Computed values

Crystal & Symmetry & Theory & Remark & CBM effective mass [m₀] \\
\hline
RhVGe & F$\bar{4}$3m, No. 216 & GGA-PBEsol & - & 0.32 \\
Al$_{4}$GaAs$_{3}$P$_{2}$ & R3m, No. 160 & HSE06 & - & 0.32 \\
K$_{3}$F$_{2}$Br & Immm, No. 71 & r2SCAN+rVV10 & - & 0.47 \\
AlAsO$_{4}$ & P2/c, No. 13 & LDA & - & 0.37 \\
RbCsH$_{2}$I$_{4}$ & I422, No. 97 & r²SCAN & - & 0.70 \\
RaTe3 & P-421m & WC & - & 0.20 \\
SnThCs$_{2}$S$_{4}$ & P2/m, No. 10 & r²SCAN & - & 0.68 \\
Sn$_{3}$SeS$_{5}$ & R3, No. 146 & rVV10 & - & 0.36 \\
BeCaSe$_{2}$ & I$\bar{4}$2d, No. 122 & r²SCAN & - & 1.22 \\
Cd$_{4}$ZnS$_{2}$Te$_{3}$ & R3m, No. 160 & r²SCAN & - & 0.12 \\
In$_{3}$NaP$_{2}$Te$_{2}$ & P$\bar{4}$m2, No. 115 & GGA-PBEsol & doubtful: the gap is so narrow that the bands may be inverted & 0.08 \\
Cs2GaCl5 & I4mm & GGA-PBEsol & - & 0.66 \\
Ga$_{2}$Zn$_{2}$S$_{5}$ & P$\bar{3}$m1, No. 164 & r2SCAN+D3(BJ) & doubtful & 0.22 \\
CdLi$_{2}$SiSe$_{3}$Te & Cm, No. 8 & WC & - & 0.17 \\
Pb3CdSnTe5 & R3m & SG4 & doubtful: the gap is so narrow that the bands may be inverted & 0.11 \\
AlInCu$_{2}$O$_{4}$ & P2/m, No. 10 & GGA-PBEsol & - & 0.57 \\
Cs2Li4BrCl5 & I-42m & LDA & - & 0.64 \\
triclinic KScIn$_2$I$_5$Cl & P1 & r²SCAN & doubtful & 2.63 \\
Mg$_{3}$Sr$_{2}$O$_{5}$ & Immm, No. 71 & GGA-PBEsol & - & 0.40 \\
TiSc$_{2}$GeO$_{7}$ & Cm, No. 8 & r²SCAN & doubtful & 2.96 \\
GaAcF$_{6}$ & R$\bar{3}$m, No. 166 & GGA-PBEsol & - & 0.47 \\
LuBa$_{2}$O$_{3}$Br & P4/nmm, No. 129 & GGA-PBEsol & - & 0.63 \\
NbCs$_{3}$O$_{2}$S$_{2}$ & Imm2, No. 44 & PBEsol+U & doubtful & 1.21 \\
SnHgZnGeP$_{4}$ & I$\bar{4}$, No. 82 & GGA-PBEsol & - & 0.05 \\